First-principles data

DFT (PBE) run on PtSe2, 2D slab, biaxial strain ε∥ = -1% finished: electron affinity = 4.3 eV
HSE06@PBE run on Sn2PtS2Se4, 2D slab, biaxial strain ε∥ = +3.2% (remark: doubtful) finished: electron affinity = 4.6 eV
PBE+D2 run on MnTiCl6, sheet finished: electron affinity = 5.6 eV
RPBE run on Ge2TeSe, sheet, +2% uniaxial strain along a shortest lattice vector (remark: doubtful) finished: electron affinity = 3.5 eV
HSE06 hybrid DFT run on HfSnS4, 2D slab finished: electron affinity = 6.0 eV
r2SCAN meta-GGA run on CoCl2, 2D slab, in-plane uniaxial ε = +0.5%, ⊥ shortest lattice translation finished: electron affinity = 5.4 eV
PBE+SOC run on W2Se3Te, sheet, +3% uniaxial strain in its plane, at right angles to a shortest lattice vector (remark: doubtful) finished: electron affinity = 3.9 eV
LAK run on WTe2, 2D slab, biaxial strain ε∥ = +0.8% finished: electron affinity = 3.7 eV